ordered InTa₀.₅Nb₀.₅O₄ [No. 3] by TM → energy of mixing from InTaO4 and InNbO4 in the P2/c structure 0.034 meV/atom